compound & symmetry & theory & remark & energy of formation [eV per atom] \\
\hline
tetragonal AuLaY4 & P4/mmm, no. 123 & SevenNet-0 (machine-learned potential) & - & -0.30 \\
monoclinic As6Mg4SbV & Cm, no. 8 & DFT (LDA) & doubtful: it includes the strain energy of another functional's geometry & -0.17 \\
Ag2ZnGa & Cmmm & DFT-PBEsol & - & -0.02 \\
monoclinic Ge2O12Y5 & C2/m, no. 12 & DFT-PBEsol & - & -2.99 \\
Ca2Pd2Ru2Si3Ge & C2 & PET-OMat-S (machine-learned potential) & - & -0.72 \\
rhombohedral MoN3V2 & R32, no. 155 & DFT-PBEsol & - & -1.16 \\
trigonal BaCu2LaSb2 & P-3m1, no. 164 & rSCAN & doubtful: it includes the strain energy of another functional's geometry & -0.86 \\
Rh7Ga & Fm-3m & DFT-PBEsol & - & -0.17 \\
SrGa4S7 & C2/c & hybrid DFT (HSE06) & - & -1.06 \\
cubic Br6Rb2Ru & Fm-3m, no. 225 & DFT (LDA) & doubtful: it includes the strain energy of another functional's geometry & -1.25 \\
Au5Se & P-62m & WC & doubtful: it includes the strain energy of another functional's geometry & 0.13 \\
Sn3CSi & R3m & r2SCAN+SOC & doubtful: it includes the strain energy of another functional's geometry & 0.58 \\
cubic CuRhScZn & F-43m, no. 216 & DFT-PBEsol & - & -0.46 \\
cubic VW & Fd-3m, no. 227 & r2SCAN+SOC & - & -0.07 \\
monoclinic Cs4H4S2SeTe & Cm, no. 8 & hybrid DFT (HSE06) & - & -0.78 \\
tetragonal Al2GeO & I-42d, no. 122 & r2SCAN+rVV10 & - & -1.03 \\
tetragonal Co2NiW & P4/mmm, no. 123 & r2SCAN-L & - & 0.03 \\
orthorhombic AlCo5 & Cmmm, no. 65 & MACE-MPA-0 (machine-learned potential) & - & -0.14 \\
rhombohedral Al3In2P3Sb2 & R3m, no. 160 & hybrid DFT (HSE06) & - & -0.35 \\
CuPt3 & Pmmm & r2SCAN-L & - & -0.06 \\
orthorhombic Al2InSrZn & Imm2, no. 44 & DFT-PBEsol & - & -0.28 \\
tetragonal Ag3Al4Au & I4mm, no. 107 & DFT-PBEsol & - & -0.17 \\
orthorhombic Hg2Mg2S3Te & Cmmm, no. 65 & AM05 & - & -0.64 \\
cubic AlAu2Ce & Fm-3m, no. 225 & PET-OMat-S (machine-learned potential) & - & -0.61 \\
In3SbSeS & Cmcm & PET-OMAD-S (machine-learned potential) & - & -0.33 \\
hexagonal Al3PtTa2 & P63/mmc, no. 194 & SevenNet-l3i5 (machine-learned potential) & - & -0.59 \\
tetragonal CaRuZn2 & P4/mmm, no. 123 & SCAN & - & -0.09 \\
RbAu2PSe4 & I222 & hybrid DFT (HSE06) & - & -0.44 \\
Mg2Pb3S5 & R-3m & PET-OMat-S (machine-learned potential) & - & -0.84 \\
tetragonal MoNb2W & P4/mmm, no. 123 & hybrid DFT (HSE06) & doubtful: it includes the strain energy of another functional's geometry & -0.08 \\
trigonal As2F2O6Ti & P-3, no. 147 & HSE06+D3(BJ) & - & -1.97 \\
tetragonal AgBa2 & I4/mmm, no. 139 & DFT (r2SCAN) & - & -0.18 \\